Calculated properties

Compound, Space group, Case, Method, Remark, Change in energy per interstitial (if begun instead on the site that a DFT search chose) [eV]
ScAl₃, No. 221, "randomly distributed H interstitials, 5.8 defects/100 lattice sites, MLIP-chosen starting site", LDA on PBEsol geometries, the interstitials may not be on their most stable site, -0.05